DFT results

r2SCAN run on low-density a-InGaZnO4 (ρ = 4.75 g/cm³), O atom (bonded to 2 In and 2 Zn; 3.71 Å from the defect) at interstitial H (charge -1; as H on metal; nearest metals Ga at 1.6 Å, Zn at 2.1 Å, Ga at 3.2 Å, Zn at 3.4 Å and In at 3.7 Å) (remark: such values missed their lab check; a learned potential made the glass; usually not the lowest form at this charge) finished: nuclear quadrupole coupling constant C_Q of ¹⁷O = -1.25 MHz, quadrupolar asymmetry = 0.22